Computed values

When HfO2:Mg (Pca2₁, 3.12% cation-site substitution, 1.56% of O sites vacant for charge balance) ((001) film at -1% biaxial strain, one quasi-random Hf31MgO63 cell, uniform polarization reversal with the polar and spacer layers swapping roles) is calculated with HSE06 on r2SCAN+rVV10 geometries, the theoretical band gap (at the transition state) is 5.76 eV.
When (Al, F)-codoped TiO2 in the α-PbO2 structure (2 Al_Ti + 2 F_O in 8 f.u.) (lowest arrangement found, stress-free, space group P1) is calculated with HSE06 on r2SCAN+rVV10 geometries (remark: not checked against measurements; the α-PbO2-type cell's phonons weren't tested), the theoretical band gap is 4.31 eV.
We ran HSE06 on r2SCAN+rVV10 geometries on polar orthorhombic (Pca21) Hf0.5Zr0.5O2 with Sc on 6.25% of the cation sites and Ta on 6.25% of the cation sites (stress-free, one quasi-random Hf14Zr14Sc2Ta2O64 cell) (remark: not checked against measurements) and found that its theoretical band gap (counting any defect levels) is 5.34 eV.
When the 180° domain wall on (010) in polar orthorhombic (Pca21) HfO2 (with the tetragonal pattern reversed and the polar layers shifted by half a cell, at +1% biaxial strain across the polar axis) is calculated with r2SCAN+rVV10 (remark: not checked against measurements), the theoretical band gap (of a single domain, on the supercell's k-mesh) is 4.97 eV, the theoretical band gap (with the walls, on the supercell's k-mesh) is 4.28 eV, the ΔE_VBM relative to a single domain is 0.46 eV and the conduction-band edge shift relative to a single domain is -0.24 eV.
When the 180° domain wall on (11-20) in wurtzite GaN (the armchair inversion boundary, at +4% biaxial strain across the polar axis) is calculated with r2SCAN+rVV10 (remark: not checked against measurements; small changes of the gap are unreliable), the theoretical band gap (of a single domain, on the supercell's k-mesh) is 1.83 eV, the theoretical band gap (with the walls, on the supercell's k-mesh) is 1.81 eV, the ΔE_VBM relative to a single domain is 0.03 eV and the conduction-band edge shift relative to a single domain is 0.01 eV.
When Pca2₁ Hf0.5Zr0.5O2 with 3.12% Ga on cation sites and 1.56% F on anion sites (stress-free, one quasi-random Zr16Hf15GaO63F cell, uniform polarization reversal with oxygen crossing the cation planes, through Pbcm) is calculated with HSE06 on r2SCAN+rVV10 geometries, the theoretical band gap (at the transition state) is 5.62 eV.
When polar orthorhombic (Pca21) ZrO2 with Sr on 3.12% of the cation sites and compensating vacancies on 1.56% of the O sites (stress-free, one quasi-random Zr31SrO63 cell) is calculated with r2SCAN+rVV10 (remark: not checked against measurements), the theoretical band gap (counting any defect levels) is 3.96 eV.
We ran GGA-PBEsol on HfO2:Tb (Pca2₁, 12.5% cation-site substitution, 3.12% of O sites vacant for charge balance) (stress-free, one quasi-random Hf28Tb4O62 cell) (remark: not checked against measurements; 4f levels left out) and found that its theoretical band gap (counting any defect levels) is 3.81 eV.
We ran LDA on vacancy-compensated Al-doped ZrO2 in the antipolar Pbca structure, 6.25% Al on cation sites, 1.56% V_O on O sites (clamped to the polar phase's (111) plane at +1% biaxial strain, in its own lowest orientation, one quasi-random Zr30Al2O63 cell) (remark: not checked against measurements) and found that its theoretical band gap (counting any defect levels) is 3.59 eV.
When rutile TiO2 with 1 Al for Ti and 1 F for O in 16 formula units (lowest arrangement found, stress-free, space group Cm) is calculated with r2SCAN+rVV10 (remark: not checked against measurements), the theoretical band gap is 2.28 eV.
When the P21/c monoclinic phase of Hf0.5Zr0.5O2 with Er dopants at 6.25% of cation sites and charge-neutralizing O vacancies at 1.56% of sites (stress-free, one quasi-random Hf15Zr15Er2O63 cell) is calculated with HSE06 on r2SCAN+rVV10 geometries (remark: not checked against measurements; 4f levels left out), the theoretical band gap (counting any defect levels) is 5.22 eV.
When a rutile-based superlattice of TiO2 and GeO2 layered parallel to the (001) plane (3 and 3 cation planes in turn, stress-free, space group Amm2) is calculated with HSE06 on r2SCAN+rVV10 geometries (remark: not checked against measurements), the theoretical band gap is 3.56 eV.
When La:ZrO2 (polar Pca2_1, 12.5% cation substitution, adjacent cation planes ⊥ a filled in sequence, compensating vacancies on 3.12% of O sites) (stress-free, Zr28La4O62 cell) is calculated with HSE06 (remark: not checked against measurements; the polar phase is strongly distorted; a more distorted form of the stress-free polar phase is lower), the theoretical band gap (counting any defect levels) is 5.33 eV.
We ran HSE06 on wurtzite AlN with Mg on 25% of the cation sites and Si on 25% of the cation sites (stress-free, one quasi-random Al24Mg12Si12N48 cell) (remark: this method missed its lab check) and found that its theoretical band gap (counting any defect levels) is 4.19 eV.
We ran r²SCAN on cerium-doped tetragonal-phase ZrO2 (P42/nmc), doping level 3.12% of cation sites (stress-free, one quasi-random Zr31CeO64 cell) (remark: not checked against measurements) and found that its theoretical band gap (counting any defect levels) is 2.74 eV.
When tetragonal (P42/nmc) HfO2 co-doped with 12.5 at.% La and 6.25 at.% Mo (cation basis) (stress-free, one quasi-random Hf26La4Mo2O64 cell) is calculated with LDA (remark: not checked against measurements; the tetragonal cell is distorted, and is tetragonal only on average), the theoretical band gap (counting any defect levels) is 2.21 eV.
We ran r²SCAN on Hf0.5Zr0.5O2 (polar orthorhombic, Pca2_1) with Sc on 6.25% of cation sites and O-site vacancies of which 1.56% of O sites are compensating and 1.56% uncompensated (stress-free, one quasi-random Hf15Zr15Sc2O62 cell) (remark: not checked against measurements) and found that its theoretical band gap (counting any defect levels) is 1.56 eV.
We ran HSE06 on r2SCAN+rVV10 geometries on the polar Pca2₁ phase of HfO2 with 3.12 cat.% Lu and 3.12 cat.% Nb (stress-free, one quasi-random Hf30LuNbO64 cell, uniform polarization reversal through the tetragonal structure) and found that its theoretical band gap (at the transition state) is 4.91 eV.
We ran r2SCAN+rVV10 on vacancy-compensated Gd-doped ZrO2 in the antipolar Pbca structure, 6.25% Gd on cation sites, 1.56% V_O on O sites (clamped to the polar phase's (111) plane at 0% biaxial strain, in its own lowest orientation, one quasi-random Zr30Gd2O63 cell) (remark: not checked against measurements; 4f levels left out) and found that its theoretical band gap (counting any defect levels) is 3.85 eV.
We ran DD-PBE0 on r2SCAN+rVV10 geometries on TiO2:Bi,F (rutile, 1 Bi_Ti + 1 F_O in 8 f.u.) (lowest arrangement found, stress-free, space group Cm) (remark: not checked against measurements) and found that its theoretical band gap is 2.89 eV.
We ran GGA-PBEsol on Pca2₁ ZrO2 with 6.25% La on cation sites and 3.12% F on anion sites (stress-free, one quasi-random Zr30La2O62F2 cell) (remark: not checked against measurements) and found that its theoretical band gap (counting any defect levels) is 3.85 eV.
We ran HSE06 on r2SCAN+rVV10 geometries on defect pyrochlore CaGeO3 (stress-free, space group Fd-3m) (remark: not checked against measurements; the defect-pyrochlore cell's phonons weren't tested) and found that its theoretical band gap is 1.44 eV.
We ran LDA on rock salt GaN with Mg on 33.3% of the cation sites and Ta on 16.7% of the cation sites (stress-free, one quasi-random Ga24Mg16Ta8N48 cell) (remark: the same calculation in HSE06 missed its lab check) and found that its theoretical band gap (counting any defect levels) is 1.48 eV.
We ran HSE06 on r2SCAN+rVV10 geometries on wurtzite-structure GaN containing 8.33 at.% calcium and 8.33 at.% titanium relative to total cations (stress-free, one quasi-random Ga40Ca4Ti4N48 cell, lowest unconstrained path found for polarization reversal in 48 formula units) and found that its theoretical band gap (at the transition state) is 2.92 eV.